Simulation summary

the gas-phase ion-pair formation e⁻ + SiMe3(NH2) → SiMe2(NH2)⁺ + CH3⁻ + e⁻ was studied in CCSD(T)//ωB97X-D3(BJ) (remark: not checked against measurements), where its 0 K thermochemical limit for the reaction equals 9.55 eV. Within B2GP-PLYP-D3(BJ)//ωB97X-D3(BJ), the gas-phase dissociative ionization e⁻ + In(MeCp) → In⁺ + MeCp + 2 e⁻ (remark: not checked against measurements) is found to have a 0 K thermochemical limit for the reaction of 8.96 eV. Within B2GP-PLYP-D3(BJ)//ωB97X-D3(BJ), the gas-phase dipolar dissociation e⁻ + C₂Cl₄ → CCl₂⁺ + CCl₂⁻ + e⁻ (parent molecule: tetrachloroethylene) (remark: not checked against measurements) is found to have a 0 K thermochemical limit for the reaction of 12.46 eV. Within ωB97M-V//ωB97X-D3(BJ), the gas-phase ion-pair dissociation e⁻ + MoCl₂(NH₂) → MoCl(NH₂)⁺ + Cl⁻ + e⁻ (remark: not checked against measurements) is found to have a 0 K thermochemical limit for the reaction of 8.30 eV. the gas-phase ion-pair formation e⁻ + Ru(acac)2(CO) → Ru(acac)2⁻ + CO⁺ + e⁻ (acac: acetylacetonato) was studied in ωB97M-V//ωB97X-D3(BJ) (remark: not checked against measurements), where its 0 K thermochemical limit for the reaction equals 14.78 eV. Within r²SCAN-D4//ωB97X-D3(BJ), the gas-phase dissociative ionization e⁻ + GeH3(OSiMe3) → GeH2(OSiMe3)⁺ + H + 2 e⁻ (remark: not checked against measurements) is found to have a 0 K thermochemical limit for the reaction of 10.50 eV. the gas-phase dissociative ionization e⁻ + B(OiPr) → B + OiPr⁺ (rearranged) + 2 e⁻ was studied in B2GP-PLYP-D3(BJ)//ωB97X-D3(BJ) (remark: not checked against measurements), where its 0 K thermochemical limit for the reaction equals 11.91 eV. Within PBE0-D3(BJ)//ωB97X-D3(BJ), the reaction H₃PO₃(g) + e⁻ → HOPHO₂⁺(g, rearranged) + H⁻(g) + e⁻ (parent molecule: phosphonic acid) (remark: not checked against measurements) is found to have a 0 K thermochemical limit for the reaction of 11.34 eV. dissociative electron ionisation of an isolated CFCl₂ molecule giving neutral CCl₂, F⁺ and 2 outgoing electrons was studied in r²SCAN-D4//ωB97X-D3(BJ) (remark: not checked against measurements), where its 0 K thermochemical limit for the reaction equals 21.92 eV. the gas-phase dissociative electron attachment e⁻ + SiMe2(OiPr) → SiMe2 + OiPr⁻ was studied in ωB97M-V//ωB97X-D3(BJ) (remark: not checked against measurements), where its 0 K thermochemical limit for the reaction equals 1.95 eV. Within B2GP-PLYP-D3(BJ)//ωB97X-D3(BJ), the gas-phase dissociative ionization e⁻ + SnCl(OMe) → Sn(OMe) + Cl⁺ + 2 e⁻ (remark: not checked against measurements) is found to have a 0 K thermochemical limit for the reaction of 17.05 eV. the gas-phase dissociative ionization e⁻ + Sn(allyl)Cl3 → Sn(allyl)Cl2⁺ (rearranged) + Cl + 2 e⁻ was studied in r²SCAN-D4//ωB97X-D3(BJ) (remark: not checked against measurements), where its 0 K thermochemical limit for the reaction equals 10.86 eV. Within CCSD(T)//ωB97X-D3(BJ), the gas-phase dissociative ionization e⁻ + CF3OH → CF3O⁺ (much stretched) + H + 2 e⁻ (parent molecule: trifluoromethanol) (remark: DFT may falsely share the charge between the ion's pieces) is found to have a 0 K thermochemical limit for the reaction of 17.89 eV. the gas-phase dissociative ionization e⁻ + SnHEt → SnEt + H⁺ + 2 e⁻ was studied in B2GP-PLYP-D3(BJ)//ωB97X-D3(BJ) (remark: not checked against measurements), where its 0 K thermochemical limit for the reaction equals 16.09 eV. the gas-phase ion-pair formation e⁻ + TeH(SiMe3) → TeH⁻ + SiMe3⁺ + e⁻ was studied in PBE0-D3(BJ)//ωB97X-D3(BJ) (remark: not checked against measurements), where its 0 K thermochemical limit for the reaction equals 7.14 eV. the gas-phase dissociative electron attachment e⁻ + SiCl2(OEt) → SiCl2 + OEt⁻ was studied in CCSD(T)//ωB97X-D3(BJ) (remark: not checked against measurements), where its 0 K thermochemical limit for the reaction equals 1.41 eV. dissociative electron ionisation of an isolated AsF₃ molecule giving neutral AsF₂, F⁺ and 2 outgoing electrons was studied in r²SCAN-D4//ωB97X-D3(BJ) (remark: not checked against measurements), where its 0 K thermochemical limit for the reaction equals 22.48 eV. the gas-phase dissociative electron attachment e⁻ + ZnCl(iPr-amd) → ZnCl + iPr-amd⁻ (iPr-amd: N,N'-diisopropylacetamidinato) was studied in PBE0-D3(BJ)//ωB97X-D3(BJ) (remark: not checked against measurements), where its 0 K thermochemical limit for the reaction equals 1.90 eV. Within CCSD(T)//ωB97X-D3(BJ), the gas-phase dissociative electron attachment e⁻ + InCl(NMe2) → InCl + NMe2⁻ (remark: not checked against measurements) is found to have a 0 K thermochemical limit for the reaction of -0.02 eV. the gas-phase dissociative electron attachment e⁻ + CrCp → Cr + Cp⁻ was studied in ωB97M-V//ωB97X-D3(BJ) (remark: not checked against measurements), where its 0 K thermochemical limit for the reaction equals 0.72 eV. the gas-phase dissociative ionization e⁻ + ZnCl(OAc) → ZnCl⁺ + OAc + 2 e⁻ was studied in ωB97M-V//ωB97X-D3(BJ) (remark: not checked against measurements), where its 0 K thermochemical limit for the reaction equals 13.30 eV. e + SnI₂ → I + SnI+ + 2e (dissociative ionization, gas phase) was studied in B2GP-PLYP-D3(BJ)//ωB97X-D3(BJ) (remark: not checked against measurements), where its 0 K thermochemical limit for the reaction equals 9.64 eV. Within B2GP-PLYP-D3(BJ)//ωB97X-D3(BJ), the gas-phase dissociative electron attachment e⁻ + BH2(OtBu) → BH2 + OtBu⁻ (remark: not checked against measurements) is found to have a 0 K thermochemical limit for the reaction of 4.17 eV. Within ωB97M-V//ωB97X-D3(BJ), the gas-phase dissociative electron attachment e⁻ + AsMe2(SMe) → AsMe2⁻ + SMe (remark: not checked against measurements) is found to have a 0 K thermochemical limit for the reaction of 1.94 eV.